Calculations on the reaction C6H4N3* + H2 → benzotriazole + H* at a full inhibitor layer of benzotriazole (bound by benzotriazole → C6H4N3* + ½ H2; 5.0 per nm²) on clean (100)-oriented TiN surface (in-plane cell area 1.78 nm², pressure of the gas 10 Pa) with transition-state theory on rev-vdW-DF2//r²SCAN+rVV10 (remark: r2SCAN+rVV10 missed its lab check on layers' densities and losses; the loss may only thin the layer) yield a common logarithm of the net per-site reaction rate in s⁻¹ at 150 °C, competition from other reactions ignored of -11.3, a common logarithm of the net per-site reaction rate in s⁻¹ at 250 °C, competition from other reactions ignored of -7.4, a common logarithm of the net per-site reaction rate in s⁻¹ at 350 °C, competition from other reactions ignored of -4.9 and a common logarithm of the net per-site reaction rate in s⁻¹ at 450 °C, competition from other reactions ignored of -3.1.

Calculations on the reaction O-H* + Ru(C6H6)(chd) → O-Ru(chd)(C6H6·H)* (Ru(C6H6)(chd) = (benzene)(1,3-cyclohexadiene)ruthenium) on hydroxylated monoclinic ZrO2(-111), with 4.5 bridging OH per nm² (1.33 nm² cell, gas at 10 Pa) with transition-state theory on ωB97M-V//r²SCAN+rVV10 (remark: r2SCAN+rVV10 missed its lab check on sticking probabilities; a higher saddle may lie on the way; a lower path may exist; with estimated vibrations) yield a log10 of the first-order rate constant for reaction of the adsorbed species, in s⁻¹, at 250 °C of -14.1.

With HSE06-D3(BJ)//r²SCAN+rVV10, we obtain for the reaction O-[C3H9Si]* + Hf(NMe2)4 → O-Hf(NMe2)3* + [C3H9Si]NMe2 (Hf(NMe2)4 = tetrakis(dimethylamido)hafnium) at a full inhibitor layer of (dimethylamino)trimethylsilane (bound by SiMe3(NMe2) + H* → SiC3H9* + C2H7N; 3.1 per nm²), less one molecule per cell, on monoclinic HfO2(-111) hydroxylated to 2.3 OH/nm² at terminal sites and 2.3 OH/nm² at bridging sites (surface cell area 1.31 nm²) (remark: not checked against measurements; the reference layer relaxed to a lower form) a final-state energy with products adsorbed, relative to reactants at infinite separation of -0.19 eV and a ΔE_rxn (separated reactants → separated products) of -1.86 eV.

With optB88-vdW//r²SCAN+rVV10, we obtain for the reaction [C7H5O2]* + Hf(NMe2)4 → NMe2* + [C7H5O2]Hf(NMe2)3 (Hf(NMe2)4 = tetrakis(dimethylamido)hafnium) at a full inhibitor layer of benzoic acid (bound by PhCOOH + NH2* → C7H5O2* + NH3; 4.3 per nm²) on amorphous Si3N4 with 4.3 NH2 and 4.3 NH per nm² (1.16 nm² cell) (remark: not checked against measurements; from a constrained structure, not a true saddle; its edge-sharing tetrahedra may be unusually reactive; one patch of a glass that a learned potential made; the slab has a lower form) an apparent barrier (transition state vs. separated reactants) of 9.01 eV and a surface reaction barrier starting from the adsorbed state of 10.01 eV.

Calculations on the reaction AlH3(NMe3) → AlH3* + NMe3 (AlH3(NMe3) = trihydrido(trimethylamine)aluminium) at a full inhibitor layer of (dimethylamino)trimethylsilane (bound by SiMe3(NMe2) + H* → SiC3H9* + C2H7N; 2.8 per nm²) on amorphous SiO2 surface with an OH density of 4.1 nm⁻² (in-plane cell area 1.45 nm², pressure of the gas 10 Pa) with transition-state theory on rev-vdW-DF2//r²SCAN+rVV10 (remark: not checked against measurements; from a constrained structure, not a true saddle; one patch of a glass that a learned potential made; the products lie above the transition state; the slab has a lower form; with estimated vibrations) yield an Arrhenius activation energy at 250 °C, relative to the adsorbed state of 0.54 eV, a log10 of the first-order rate constant for reaction of the adsorbed species, in s⁻¹, at 250 °C of 7.5 and a log10 of the reactive sticking coefficient at 250 °C of -6.6.

With optB88-vdW//r²SCAN+rVV10, we obtain for the reaction [C4H7O]* + HfCp2Me2 → Me* + [C4H7O]Hf(C5H5)2Me* (HfCp2Me2 = bis(cyclopentadienyl)dimethylhafnium) at a full inhibitor layer of butanal (bound by butanal → C4H7O* + ½ H2; 3.8 per nm²) on clean Ru(0001) surface (surface cell area 1.57 nm²) (remark: not checked against measurements) an apparent barrier (transition state vs. separated reactants) of 0.10 eV, a surface reaction barrier starting from the adsorbed state of 0.96 eV and a final-state energy with products adsorbed, relative to reactants at infinite separation of -0.98 eV.

With transition-state theory on optB88-vdW//r²SCAN+rVV10, we obtain for the reaction MoO2Br2 → MoO2Br* + Br* on disordered RuO2 adlayer on Ru(0001) with surface OH coverage of 3.8 per nm² (model of native RuOx on Ru) (in-plane cell area 1.57 nm², pressure of the gas 10 Pa) (remark: r2SCAN+rVV10 missed its lab check on sticking probabilities; includes a change of the surface's moments; its electronic state is in doubt; one patch of a glass that a learned potential made; the adsorbed molecule has a nearly broken bond; the product can fall back, so it assumes a further step that takes 1 s; the product may have a lower form; the saddle may be that of another motion; with estimated vibrations) a common logarithm of the net per-site reaction rate in s⁻¹ at 150 °C, competition from other reactions ignored of -9.7, a common logarithm of the net per-site reaction rate in s⁻¹ at 250 °C, competition from other reactions ignored of -7.8, a common logarithm of the net per-site reaction rate in s⁻¹ at 350 °C, competition from other reactions ignored of -6.6 and a common logarithm of the net per-site reaction rate in s⁻¹ at 450 °C, competition from other reactions ignored of -7.1.

With optB88-vdW//r²SCAN+rVV10, we obtain for the reaction C8H18O3P* + H2 → OctPO3H2 + H* at a full inhibitor layer of octylphosphonic acid (bound by OctPO3H2 → PC8H18O3* + ½ H2; 5.9 per nm²) on clean Mo(110) surface (surface cell area 1.54 nm²) (remark: r2SCAN+rVV10 missed its lab check on layers' densities and losses) an apparent barrier (transition state vs. separated reactants) of 1.25 eV, a final-state energy with products adsorbed, relative to reactants at infinite separation of 1.25 eV and an overall energy change from isolated reactants to isolated products (with annealing of the surface) of 1.65 eV.

Calculations on tetrakis(dimethylamido)hafnium adsorbed on a full inhibitor layer of aniline (bound by aniline → C6H6N* + ½ H2; 3.4 per nm²) on clean tungsten-terminated WC(0001) (in-plane cell area 0.88 nm², pressure of the gas 10 Pa) with transition-state theory on rev-vdW-DF2//r²SCAN+rVV10 (remark: not checked against measurements; crowded by its periodic images; the layer has a lower form; with estimated vibrations) yield a log10(equilibrium coverage) of the molecularly adsorbed species at 250 °C, as a fraction of sites and with reactions neglected of -7.8.

Calculations on the reaction MoF6 → MoF5* + F* at a full inhibitor layer of butanal (bound by butanal → C4H7O* + ½ H2; 4.0 per nm²), less one molecule per cell, on clean W(110) surface (in-plane cell area 1.48 nm², pressure of the gas 10 Pa) with transition-state theory on optB88-vdW//r²SCAN+rVV10 (remark: not checked against measurements; the product can fall back, so it assumes a further step that takes 1 s; with estimated vibrations) yield a common logarithm of the net per-site reaction rate in s⁻¹ at 250 °C, competition from other reactions ignored of 1.1, a common logarithm of the net per-site reaction rate in s⁻¹ at 400 °C, competition from other reactions ignored of 0.8 and a common logarithm of the net per-site reaction rate in s⁻¹ at 550 °C, competition from other reactions ignored of 0.7.

With r²SCAN+rVV10, we obtain for TiCl4 adsorbed on a full inhibitor layer of (dimethylamino)trimethylsilane (bound by SiMe3(NMe2) + H* → SiC3H9* + C2H7N; 3.4 per nm²), less one molecule per cell, on amorphous TiO2 surface with an OH density of 4.1 nm⁻² (surface cell area 1.46 nm²) (remark: not checked against measurements; includes a rearrangement of the surface; it binds more strongly between the inhibitors; one patch of a glass that a learned potential made) an adsorption energy for molecular (undissociated) adsorption, negative if favorable of -1.09 eV.

With transition-state theory on HSE06-D3(BJ)//r²SCAN+rVV10, we obtain for the reaction Si3H8 → SiH2(SiH3)* + SiH3* (opening one of the surface's Si-Si bonds) on Si(110) slab with one H adsorbed on each Si atom of the top layer (in-plane cell area 1.25 nm², pressure of the gas 10 Pa) (remark: r2SCAN+rVV10 missed its lab check on sticking probabilities; with estimated vibrations) a log10 of the first-order rate constant for reaction of the adsorbed species, in s⁻¹, at 250 °C of -17.6.